Q: What does PBEsol on HSE06 geometries give for the Ge-Hf pair (Ge_Zr–Hf_Zr) in monoclinic ZrO₂ (P2₁/c) (charge -1, spin 1/2, about C1 symmetry, nucleus: Zr with 7 O at 2.04 to 2.28 Å, 3.65 Å from the atom with the most spin) (remark: this charge is never the stable one; the isotropic part lacks core polarization)?
A: The axial hyperfine parameter b of ⁹¹Zr (defined by A∥ = a + 2b) is -1.56 MHz.